Formula & Space group & Case & Method & Near-Fermi-level density of states (DOS, window half-width ≈ 0.2 eV) [states/eV per atom] \\
\hline
monoclinic Rh$_{2}$Ga$_{5}$ (001) surface & C2/c & slab thickness = 3.6 Å & r2SCAN meta-GGA & 0.705 \\